Calculated properties

| crystal | symmetry | case | method | result | measured |
|---|---|---|---|---|---|
| orthorhombic CdZn3S4 | #38 | -0.8% biaxial strain in the (001) plane | r²SCAN | static dielectric constant ε0 9 | - |
| cubic Mn6Zn2CN | #225 | - | HISS | near-Fermi-level density of states (DOS, window half-width ≈ 0.4 eV) 0.124 states/eV per atom; spin polarisation in the vicinity of the Fermi level 42.59 %; largest atomic spin magnetic moment 3.852 μ_B | - |
| hexagonal indium(III) oxide (In2O3) | #194 | - | PBEsol+D3 | theoretical direct gap Eg,dir 1.078 eV | In2O3 (cubic, Ia-3): band gap = 2.8 eV (direct) |
| 2H delafossite YCuO2 | - | +1% biaxial strain in the (0001) plane, other dimensions held | BLYP | strain-induced change in total energy 1.753 meV/atom; average in-plane stress (tensile positive) 2.173 GPa | - |
| monoclinic CsRbAg2BrCl3 | #8 | - | r²SCAN+rVV10 | theoretical Eg 2.6 eV | - |
| Ca2Y2AgAuTe6 | Amm2 | - | r²SCAN | first-shell Te bond distance (max.) 3.303 Å | - |
| rhombohedral CdTlP3O6 | #146 | - | MGGAC | CBM effective mass 1.02 m0 | - |
| rhombohedral Mo2GaC | #160 | - | HSE06 | lowest optical phonon frequency at Γ (imaginary shown as negative) 116.4 cm⁻¹ | - |
| rhombohedral Rb3Ag3Sb2 | #166 | - | PET-OMat-S (machine-learned potential) | Voigt–Reuss–Hill shear modulus 6.39 GPa; VRH-averaged elastic modulus E 16.78 GPa; C11 24.21 GPa; C12 7.13 GPa; C13 10.90 GPa; C33 30.59 GPa | - |
| InSb2 | P-3m1 | - | PBEsol+D3 | theoretical Eg 0.0 eV | - |
| cubic NaCdP | #216 | - | RPA@r²SCAN | heat of formation -0.4 eV/atom | - |
| rhombohedral In2Ga3Al2P7 | #160 | on the lattice of In2Ga3Al2As7 | SCAN+rVV10 | theoretical Eg 0.8 eV | - |
| tetragonal SrAuZnSi2 | #119 | - | PBEsol | basal-plane ρλ 17.30 10⁻¹⁶ Ω m²; c-axis resistivity–mean free path product 21.87 10⁻¹⁶ Ω m²; Voigt-Reuss-Hill Poisson ratio ν_VRH 0.256; longitudinal acoustic velocity (polycrystalline average) 4.659 km/s; S-wave velocity of the polycrystalline material 2.667 km/s; Debye temperature from elastic constants 332.0 K | - |
| half-Heusler TiIrAs | F-43m | +0.5% biaxial strain in the (001) plane | vdW-DF-C09 | theoretical Eg 0.9 eV | - |
| Ba2BiNbO6 | C2/m | +1.6% uniaxial strain along [001] | r²SCAN | first-shell Ba bond distance (max.) 2.859 Å; ⟨ε⊥⟩ -0.515 % | - |
| LaYO3 | Imma | - | evGW0@r²SCAN | theoretical Eg 5.9 eV | - |